DFT results

Task: estimate the r2SCAN, with independent particles result for Mo4Al3Ge5 (molybdenum aluminum germanide) (P1) (gap: HSE06).
Answer: absorber thickness for OD = 3 at λ = 193 nm 30 nm, n_film(193 nm) 2.25 and film extinction coefficient at 193 nm 3.40

Q: What does r2SCAN, with independent particles give for TiWO2 (titanium tungsten oxide) (Pmn2_1) (gap: HSE06)?
A: The absorber thickness for OD = 3 at λ = 193 nm is 59 nm, the n_film(193 nm) is 1.86 and the film extinction coefficient at 193 nm is 1.79.

Task: estimate the r2SCAN with the gap of HSE06, with independent particles result for TaON (tantalum oxynitride) (Pbca) (gap: HSE06).
Answer: absorber thickness for OD = 3 at λ = 193 nm 56 nm, n_film(193 nm) 2.04 and film extinction coefficient at 193 nm 1.88

Task: estimate the r2SCAN with the gap of HSE06, with independent particles result for MgPdO3 (magnesium palladium oxide) (R-3) (gap: HSE06).
Answer: absorber thickness for OD = 3 at λ = 193 nm 46 nm, n_film(193 nm) 1.48 and film extinction coefficient at 193 nm 2.37

Q: What does r2SCAN, with independent particles give for intermetallic LiPtIn2 (Fm-3m) (gap: HSE06)?
A: The absorber thickness for OD = 3 at λ = 193 nm is 50 nm, the n_film(193 nm) is 1.51 and the film extinction coefficient at 193 nm is 2.18.

Q: What does r2SCAN, with independent particles give for CaBi6S4 (calcium bismuth sulfide) (P-3m1) (gap: HSE06)?
A: The absorber thickness for OD = 3 at λ = 193 nm is 70 nm, the n_film(193 nm) is 0.96 and the film extinction coefficient at 193 nm is 1.61.

Task: estimate the r2SCAN, with independent particles result for Al5 Cr1 Cu2 Mn4 Si6 (P4mm) (gap: HSE06).
Answer: absorber thickness for OD = 3 at λ = 193 nm 35 nm, n_film(193 nm) 1.97 and film extinction coefficient at 193 nm 2.99

Task: estimate the r2SCAN, with independent particles result for Ge3 Si4 Sr1 (R-3m) (gap: HSE06).
Answer: absorber thickness for OD = 3 at λ = 193 nm 44 nm, n_film(193 nm) 0.99 and film extinction coefficient at 193 nm 2.55